Simulation summary

SevenNet-0 (machine-learned potential) run on Cd2Fe3Si (R-3m) finished: shear modulus (Hill average) = 34.07 GPa, Young's modulus (Hill average) = 92.69 GPa, elastic constant C11 = 147.0 GPa, elastic constant C12 = 87.46 GPa, elastic constant C13 = 88.42 GPa, elastic constant C33 = 175.4 GPa
PET-MAD-S 1.6 (machine-learned potential) run on Cd2Ti (P4/nmm) finished: shear modulus (Hill average) = 17.62 GPa, Young's modulus (Hill average) = 48.87 GPa, elastic constant C11 = 135.2 GPa, elastic constant C12 = 38.20 GPa, elastic constant C13 = 53.41 GPa, elastic constant C33 = 92.17 GPa
PET-MAD-S 1.6 (machine-learned potential) run on K2NaLiTe2 (P-4m2) finished: shear modulus (Hill average) = 11.34 GPa, Young's modulus (Hill average) = 28.60 GPa, elastic constant C11 = 38.70 GPa, elastic constant C12 = 7.42 GPa, elastic constant C13 = 14.47 GPa, elastic constant C33 = 29.73 GPa
PET-MAD-S 1.6 (machine-learned potential) run on V2MoPd (P4/mmm) finished: shear modulus (Hill average) = 81.63 GPa, Young's modulus (Hill average) = 213.9 GPa, elastic constant C11 = 276.0 GPa, elastic constant C12 = 143.4 GPa, elastic constant C13 = 141.6 GPa, elastic constant C33 = 282.6 GPa
PET-MAD-S 1.6 (machine-learned potential) run on AlAsN2Ti4 (P-6m2) finished: shear modulus (Hill average) = 105.9 GPa, Young's modulus (Hill average) = 260.3 GPa, elastic constant C11 = 273.9 GPa, elastic constant C12 = 78.27 GPa, elastic constant C13 = 119.5 GPa, elastic constant C33 = 261.9 GPa
PET-OMat-S (machine-learned potential) run on ordered In0.8Al0.2P (I-4) finished: shear modulus (Hill average) = 34.50 GPa, Young's modulus (Hill average) = 87.58 GPa, elastic constant C11 = 101.8 GPa, elastic constant C12 = 39.99 GPa, elastic constant C13 = 48.11 GPa, elastic constant C33 = 93.66 GPa
PET-OMat-S (machine-learned potential) run on K2LiP (R3m) (remark: doubtful: it relaxed to a cell whose proportions differ from the given one's by over 8%) finished: shear modulus (Hill average) = 7.94 GPa, Young's modulus (Hill average) = 18.92 GPa, elastic constant C11 = 35.54 GPa, elastic constant C12 = 10.44 GPa, elastic constant C13 = 3.38 GPa, elastic constant C33 = 8.93 GPa
MACE-MPA-0 (machine-learned potential) run on CuLiMgS4Sn (I-4) finished: shear modulus (Hill average) = 20.06 GPa, Young's modulus (Hill average) = 52.74 GPa, highest zone-centre vibration of the computed cell = 371.8 cm⁻¹, energy of mixing from MgCu2SnS4 and MgLi2SnS4 in the I-42m structure = 5.695 meV/atom, Poisson's ratio (Hill average) = 0.315, longitudinal speed of sound in a polycrystal = 4.765 km/s
PET-MAD-S 1.6 (machine-learned potential) run on AgBaGa3 (I-4m2) finished: shear modulus (Hill average) = 30.88 GPa, Young's modulus (Hill average) = 76.93 GPa, elastic constant C11 = 91.08 GPa, elastic constant C12 = 24.65 GPa, elastic constant C13 = 36.00 GPa, elastic constant C33 = 78.17 GPa
PET-OMat-S (machine-learned potential) run on K2Li2ZrSe4 (C2/m) finished: shear modulus (Hill average) = 18.61 GPa, Young's modulus (Hill average) = 46.29 GPa, Poisson's ratio (Hill average) = 0.244, longitudinal speed of sound in a polycrystal = 3.858 km/s, transverse speed of sound in a polycrystal = 2.245 km/s, elastic Debye temperature = 253.8 K
EAM (force field) run on Ag3PtTa2 (R-3m) finished: shear modulus (Hill average) = 46.28 GPa, Young's modulus (Hill average) = 126.8 GPa, elastic constant C11 = 233.5 GPa, elastic constant C12 = 134.9 GPa, elastic constant C13 = 126.4 GPa, elastic constant C33 = 225.0 GPa
Stillinger-Weber (force field) run on Cd2Hg3S8Zn3 (P3m1) finished: shear modulus (Hill average) = 32.11 GPa, Young's modulus (Hill average) = 84.93 GPa, elastic constant C11 = 127.6 GPa, elastic constant C12 = 57.30 GPa, elastic constant C13 = 54.50 GPa, elastic constant C33 = 130.3 GPa
PBEsol run on Al2BaGa2O8Sr (P-3) finished: shear modulus (Hill average) = 44.27 GPa, Young's modulus (Hill average) = 115.8 GPa, highest zone-centre vibration of the computed cell = 893.1 cm⁻¹, Poisson's ratio (Hill average) = 0.308, longitudinal speed of sound in a polycrystal = 5.868 km/s, transverse speed of sound in a polycrystal = 3.088 km/s
PBEsol run on AsBe4P3Ra2 (Amm2) finished: shear modulus (Hill average) = 50.64 GPa, Young's modulus (Hill average) = 121.9 GPa, highest zone-centre vibration of the computed cell = 553.3 cm⁻¹, energy of mixing from RaBe2P2 and RaBe2As2 in the I4/mmm structure = 2.104 meV/atom, Poisson's ratio (Hill average) = 0.204, longitudinal speed of sound in a polycrystal = 4.822 km/s
PET-MAD-S 1.6 (machine-learned potential) run on Fr2RbK3H6 (Cm) finished: shear modulus (Hill average) = 9.31 GPa, Young's modulus (Hill average) = 22.97 GPa, highest zone-centre vibration of the computed cell = 729.8 cm⁻¹, energy of mixing from FrK2H3 and FrRb2H3 in the P-3m1 structure = 1.304 meV/atom, Poisson's ratio (Hill average) = 0.234, longitudinal speed of sound in a polycrystal = 2.847 km/s
MACE-MPA-0 (machine-learned potential) run on Ag2BaGaGe (I4mm) finished: shear modulus (Hill average) = 23.32 GPa, Young's modulus (Hill average) = 60.78 GPa, elastic constant C11 = 93.55 GPa, elastic constant C12 = 25.72 GPa, elastic constant C13 = 42.32 GPa, elastic constant C33 = 59.52 GPa